DFT results

At the r2SCAN level, Pd7Ta (#139) shows a density of states within about 0.2 eV of the Fermi level of 0.399 states/eV per atom. According to PBEsol, CoSi2 (#140) has a density of states within about 0.2 eV of the Fermi level of 0.353 states/eV per atom.